Calculated properties

Calculations on the etch step (*O)2Si(OH)2 + HF(g) → (*O)SiF(OH)2 + *OH (HF breaking the Si-O back bond) on SiO₂(0001) (α-quartz) with a surface hydroxyl density of 9.7 nm⁻² in the form of geminal silanols (surface area of 1.44 nm² per cell) with r2SCAN+rVV10 yield a bond length of the newly formed Si–F bond in the product state of 1.60 angstrom and a bond length of the newly formed O–H bond in the product state of 0.97 angstrom.
Calculations on the etch step (*Si)(*SiH)SiF2 + HF(g) + NH3(g) → (*Si)SiF3 + *SiH2 + NH3(g) (HF breaking the Si-Si chain bond, with NH3 as the proton's relay; once the site has reacted with 1 HF) on H-covered Si(110) with one adatom bound to each topmost Si (simulation cell of 1.25 nm²) with r2SCAN+rVV10 yield a d(Si–F) of the new bond in the product of 1.59 angstrom and a d(Si–H) of the new bond in the product of 1.48 angstrom.
Calculations on the etch step (*N)2(*NH)SiCl + HF(g) + NH3(g) → (*N)2(*NH)SiF + HCl(g) + NH3(g) (HF replacing Cl, with NH3 as the proton's relay) on β-Si₃N₄(0001) (Cl: 6.0 nm⁻², NH: 6.0 nm⁻²) (simulation cell of 1.50 nm²) with r2SCAN+rVV10 yield a d(Si–F) of the new bond in the product of 1.60 angstrom.
Calculations on the etch step (*Ge)(*GeF)(*Si)SiF + HF(g) → (*Ge)(*GeF)SiF2 + *SiH (HF breaking the Si-Si back bond) on Si0.5Ge0.5(100)-(2×1), with one F on each dimer atom (at the Si that starts bonded to F at 1.59, Si at 2.35, Ge at 2.39 and Ge at 2.47 Å, whose 2.35 Å bond breaks, 1.22 nm² cell) with r2SCAN+rVV10 (remark: one random arrangement of the alloy) yield a d(Si–F) of the new bond in the product of 1.58 angstrom and a d(Si–H) of the new bond in the product of 1.48 angstrom.